Calculated properties

r²SCAN predicts that B diffusing interstitially in tetragonal Cu-Al compound CuAl$_2$ (I4/mcm) (rate-limiting transition state for 3D diffusion, B with 2 Al and 2 Cu neighbors) has a ħω of B (softer of two modes perpendicular to the path, fixed host) of 62 meV and a higher vibrational energy ħω of B perpendicular to the migration path (host atoms fixed) of 90 meV.